DFT results

| formula | space group | case | theory | remark | result |
|---|---|---|---|---|---|
| GaAlNSb | Cc | As substituting for N, 1 in 8 | r²SCAN+D4 | doubtful: it includes the strain energy of another functional's geometry | ΔE_sub 0.7 eV |
| trigonal Bi2ZrHf3P2 | P3m1 | Sc-on-Zr substitution (Sc_Zr), substitution level 1/4 | PET-MAD-S 1.6 (machine-learned potential) | - | ΔE_sub -0.3 eV |
| monoclinic Ta2Zr4C5 | C2/m | - | AM05 | - | calculated bandgap 0.0 eV |
| RhSb | - | (001) thin film, t ≈ 10 Å, outermost Sb atoms replaced with Bi | DFT-r2SCAN | - | DOS within ~0.2 eV of EF 0.366 states/eV per atom |
| Pt5Ni | Cmmm | (010) surface, 17.4 Å film | optB86b-vdW | - | workfunction 5.8 eV |
| monoclinic Cs2NH5 | Cm | - | DFT-PBEsol | - | static dielectric constant κ 7 |
| orthorhombic NiPrON | Pmmm | - | DFT-PBEsol | - | mass per unit volume 8.233 g/cm3; nearest-neighbor distance averaged over all atoms 2.042 Å; mean bond length at the O site for 2-fold coordination 1.913 Å; mean bond length at the N site for 2-fold coordination 1.889 Å |
| tetragonal PdLa2BaO5 | P4/mbm | Fe-on-Pd substitution (Fe_Pd), substitution level 1/4 | DFT-PBEsol | - | cell spin magnetic moment 4 μ_B; highest spin magnetic moment among all atomic sites 3.267 μ_B |
| (001) tetragonal Al2Cu3Au surface | I4_1/amd | 11.5 Å thin film | DFT-PBEsol | - | workfunction 4.6 eV |
| orthorhombic ZnPd14As | Amm2 | Cu-on-Pd substitution (Cu_Pd) (site 1 of 7), substitution level 1/28 | r²SCAN+SOC | - | DOS within ~0.4 eV of EF 0.999 states/eV per atom |
| triclinic Tl2CN2 | P-1 | neutral Tl vacancy (V_Tl) (site 2 of 3), 30-atom supercell, referenced to the pure elements | DFT-r2SCAN | - | E_f 1.7 eV |
| triclinic BaBS3 | P1 | neutral B vacancy (V_B) (site 2 of 2), supercell size: 30 atoms | DFT (LDA) | - | cell spin magnetic moment 1 μ_B; highest spin magnetic moment among all atomic sites 0.347 μ_B |
| (100) orthorhombic Ti2HfO surface | Cmmm | 9.2 Å thin film | DFT-HSE06 | - | calculated bandgap 0.0 eV |
| Ti2Sn | I4/mmm | (001) surface, 4.5 Å film | BEEF-vdW | - | DOS within ~0.2 eV of EF 1.965 states/eV per atom |
| (010) orthorhombic IrYSi surface | Pnma | 6.3 Å thin film | r²SCAN+SOC | - | workfunction 4.0 eV |
| rhombohedral Ag3RbCs2As2 | R-3m | - | DFT-PBEsol | - | mean atomic volume 31 Å³ per atom |
| (110) tetragonal TaTi2Ge surface | P4/mmm | 9.4 Å thin film | DFT-HSE06 | - | DOS within ~0.2 eV of EF 0.620 states/eV per atom |
| (11-20) rhombohedral InAu4Sc2Mg surface | R-3m | 11.7 Å thin film | AM05 | - | workfunction 3.7 eV |
| tetragonal AuAgY3La | I4/mmm | - | DFT-r2SCAN | - | mean atomic volume 28 Å³ per atom |
| Ge18S18AsSe17 | - | freestanding sheet | SCAN+rVV10 | doubtful | workfunction 4.0 eV |
| cubic FeTl2LiF6 | Fm-3m | neutral native F interstitial (F_i), supercell size: 30 atoms | DFT-PBEsol | doubtful | calculated widest band gap in the vicinity of the Fermi level 0.837 eV |
| ZrTi2WN2 | Amm2 | (010) surface, 10.4 Å film | DFT-r2SCAN | - | workfunction 3.5 eV |
| GaNi4Pt4 | - | (100) thin film, approximately 8 Å thick, indexed in the unit cell of the ordered structure | MS1 | doubtful | magnetic moment per atom 0.4 μB/atom |
| (11-20) rhombohedral Al2NP surface | R3m | 5.2 Å thin film | LAK | doubtful: it includes the strain energy of another functional's geometry | surface formation energy 0.8 J m-2 |